Calculations on Hf2TaO2N3 in Cmcm, orthorhombic (pair: Hf Ta) with a learned potential yield a lowest two-atom swap energy from a machine-learned potential (MLIP-relaxed cells, no DFT relaxation) of 0.06 eV and a ΔE of the lowest-energy other atomic arrangement vs. the reference crystal by machine-learning force field (minimal cells, or any cell if clearly more stable than the reference, MLFF-relaxed and not DFT-relaxed) of -14 meV/atom.
Calculations on BaCa4Pt2In in I4/mcm, tetragonal (pair: Ba Ca) with a learned potential yield a lowest two-atom swap energy from a machine-learned potential (MLIP-relaxed cells, no DFT relaxation) of -0.35 eV and a ΔE of the lowest-energy other atomic arrangement vs. the reference crystal by machine-learning force field (minimal cells, or any cell if clearly more stable than the reference, MLFF-relaxed and not DFT-relaxed) of -25 meV/atom.
With a learned potential, we obtain for B2 HfCo in Pm-3m a lowest two-atom swap energy from a machine-learned potential (MLIP-relaxed cells, no DFT relaxation) of 3.17 eV and a ΔE of the lowest-energy other atomic arrangement vs. the reference crystal by machine-learning force field (minimal cells, or any cell if clearly more stable than the reference, MLFF-relaxed and not DFT-relaxed) of 209 meV/atom.
With a learned potential, we obtain for B2 FeRh in Pm-3m a lowest two-atom swap energy from a machine-learned potential (MLIP-relaxed cells, no DFT relaxation) of 0.88 eV and a ΔE of the lowest-energy other atomic arrangement vs. the reference crystal by machine-learning force field (minimal cells, or any cell if clearly more stable than the reference, MLFF-relaxed and not DFT-relaxed) of 67 meV/atom.
Calculations on NaLaZr2O6 in Pmc2_1, orthorhombic (pair: La Na) with a learned potential yield a lowest two-atom swap energy from a machine-learned potential (MLIP-relaxed cells, no DFT relaxation) of 0.77 eV and a ΔE of the lowest-energy other atomic arrangement vs. the reference crystal by machine-learning force field (minimal cells, or any cell if clearly more stable than the reference, MLFF-relaxed and not DFT-relaxed) of 25 meV/atom.
With a learned potential, we obtain for Co3Ni4Ga5 in P-3m1, trigonal (pair: Co Ni) a lowest two-atom swap energy from a machine-learned potential (MLIP-relaxed cells, no DFT relaxation) of 0.00 eV and a ΔE of the lowest-energy other atomic arrangement vs. the reference crystal by machine-learning force field (minimal cells, or any cell if clearly more stable than the reference, MLFF-relaxed and not DFT-relaxed) of -8 meV/atom.
Calculations on Y2Mg3Ge3O12 in I41/acd (pair: Mg Y) with a learned potential yield a lowest two-atom swap energy from a machine-learned potential (MLIP-relaxed cells, no DFT relaxation) of -0.01 eV and a ΔE of the lowest-energy other atomic arrangement vs. the reference crystal by machine-learning force field (minimal cells, or any cell if clearly more stable than the reference, MLFF-relaxed and not DFT-relaxed) of -2 meV/atom.
Calculations on AgRhSe2 in R3m, rhombohedral (pair: Ag Rh) with a learned potential yield a lowest two-atom swap energy from a machine-learned potential (MLIP-relaxed cells, no DFT relaxation) of 2.90 eV and a ΔE of the lowest-energy other atomic arrangement vs. the reference crystal by machine-learning force field (minimal cells, or any cell if clearly more stable than the reference, MLFF-relaxed and not DFT-relaxed) of 202 meV/atom.
Calculations on Lu6Nb3C8 in P-31m, trigonal (pair: Lu Nb) with a learned potential yield a lowest two-atom swap energy from a machine-learned potential (MLIP-relaxed cells, no DFT relaxation) of -0.09 eV and a ΔE of the lowest-energy other atomic arrangement vs. the reference crystal by machine-learning force field (minimal cells, or any cell if clearly more stable than the reference, MLFF-relaxed and not DFT-relaxed) of -37 meV/atom.